{"formula": "Lu2Si2O7", "sg": "C2/m", "case": "(110) surface, 15.8 Å film", "xc": "r2SCAN", "electron affinity (EA) [eV]": 2.14}
{"formula": "(11-20) LiCuClBr surface", "sg": "P3m1", "case": "7.8 Å film", "xc": "HSE06", "electron affinity (EA) [eV]": 2.37}
{"formula": "Sn2SSe", "sg": "Amm2", "case": "2D sheet, 3 layers", "xc": "r2SCAN+rVV10", "remark": "doubtful", "electron affinity (EA) [eV]": 3.74}
{"formula": "(001) Cu4TiS4 surface", "sg": "I-42m", "case": "10.5 Å film", "xc": "PBEsol", "electron affinity (EA) [eV]": 4.77}
{"formula": "BiSbSeTe2", "sg": "R3m", "case": "2D sheet, 2 layers", "xc": "optB88-vdW", "remark": "doubtful", "electron affinity (EA) [eV]": 3.53}
{"formula": "(11-20) SnSi5 surface", "sg": "P3m1", "case": "4.0 Å film, hydrogen-capped", "xc": "PBEsol", "electron affinity (EA) [eV]": 3.10}
{"formula": "ScSbSe2Te", "sg": "R3m", "case": "sheet, 2 layers", "xc": "vdW-DF-cx", "remark": "doubtful", "electron affinity (EA) [eV]": 3.82}
{"formula": "β-Ge3N4", "sg": "P63/m", "case": "(0001) surface, 6.2 Å film", "xc": "LDA", "electron affinity (EA) [eV]": 5.23}
{"formula": "Hf2SnS6", "case": "2D sheet", "xc": "PBEsol", "electron affinity (EA) [eV]": 5.47}
{"formula": "hafnium titanate (HfTiO4)", "sg": "P2_12_12", "case": "(010) face, 10.2 Å film", "xc": "PBEsol", "electron affinity (EA) [eV]": 3.86}
{"formula": "(001) Al4GeO8 surface", "sg": "C2/m", "case": "7.6 Å film", "xc": "PBE", "electron affinity (EA) [eV]": 4.84}
{"formula": "Ga2SeS", "sg": "P3m1", "case": "sheet, 1 layer", "xc": "optB88-vdW", "remark": "doubtful", "electron affinity (EA) [eV]": 3.93}
{"formula": "SnGeSeTe", "sg": "Pm", "case": "2D sheet, 2 layers", "xc": "r2SCAN+rVV10", "remark": "doubtful", "electron affinity (EA) [eV]": 3.34}
{"formula": "In5AlTe6", "case": "2D sheet", "xc": "r2SCAN", "remark": "doubtful", "electron affinity (EA) [eV]": 3.64}
{"formula": "Al5P3As2", "sg": "Imm2", "case": "(100) surface, 5.9 Å film", "xc": "PBE", "electron affinity (EA) [eV]": 5.10}
{"formula": "(11-20) CSi3 surface", "sg": "P3m1", "case": "3.4 Å film", "xc": "PBE", "electron affinity (EA) [eV]": 4.44}
{"formula": "(110) zinc-blende SiGe surface", "case": "5.9 Å film, hydrogen-capped", "xc": "r2SCAN+rVV10", "electron affinity (EA) [eV]": 3.10}
{"formula": "Ga2TeS", "case": "2D sheet", "xc": "HSE06@PBE", "remark": "doubtful", "electron affinity (EA) [eV]": 3.86}
{"formula": "rhodium(III) sulfide (Rh2S3)", "case": "(0001)-oriented film, about 8 Å thick, with Ir for the outermost Rh", "xc": "rSCAN", "electron affinity (EA) [eV]": 5.22}
{"formula": "(11-20) CaCd2P2 surface", "sg": "P-3m1", "case": "8.6 Å film", "xc": "r2SCAN", "electron affinity (EA) [eV]": 3.39}
{"formula": "(11-20) GaAlNAs surface", "sg": "R3m", "case": "7.1 Å film", "xc": "r2SCAN+D3(BJ)", "electron affinity (EA) [eV]": 4.45}
{"formula": "Pt2S3Te", "case": "2D sheet", "xc": "PBE", "remark": "doubtful", "electron affinity (EA) [eV]": 4.61}
{"formula": "(311) fluorite calcium fluoride surface", "case": "9.7 Å film", "xc": "PBE", "electron affinity (EA) [eV]": 1.50}
{"formula": "(100) Ga2S2Te surface", "sg": "I4_1md", "case": "7.2 Å film", "xc": "PBE+D3(BJ)", "electron affinity (EA) [eV]": 3.15}
{"formula": "δ-gallium selenide", "case": "2D sheet, 3 layers", "xc": "r2SCAN+D3(BJ)", "electron affinity (EA) [eV]": 3.72, "expt.": "GaSe (phase not stated): electron affinity 3.35 eV"}
{"formula": "(010) CdZn2O3 surface", "sg": "Imm2", "case": "15.3 Å film", "xc": "PBE", "electron affinity (EA) [eV]": 5.45}
{"formula": "(11-20) LaTiTaO6 surface", "sg": "P312", "case": "10.5 Å film", "xc": "optB86b-vdW", "electron affinity (EA) [eV]": 4.09}
{"formula": "(100) In3GaTe4 surface", "sg": "I-42m", "case": "4.1 Å film", "xc": "r2SCAN", "electron affinity (EA) [eV]": 4.36}
{"formula": "(100) InAl2P2As surface", "sg": "Imm2", "case": "4.0 Å film", "xc": "PBE+D3(BJ)", "electron affinity (EA) [eV]": 3.68}
{"formula": "InGaS2", "sg": "R3m", "case": "sheet, 1 layer", "xc": "PBEsol", "remark": "doubtful", "electron affinity (EA) [eV]": 4.62}
{"formula": "rock-salt NaCl", "sg": "Fm-3m", "case": "(110) surface, 11.9 Å film", "xc": "HSE06@PBE", "electron affinity (EA) [eV]": 1.64, "expt.": "NaCl (Fm-3m): electron affinity 0.5 eV (single crystal, from Ag vacuum threshold minus Ag contact barrier, internal photoemission threshold)"}
{"formula": "(100) In2GaAs3 surface", "sg": "I-4m2", "case": "8.4 Å film", "xc": "LDA", "electron affinity (EA) [eV]": 4.15}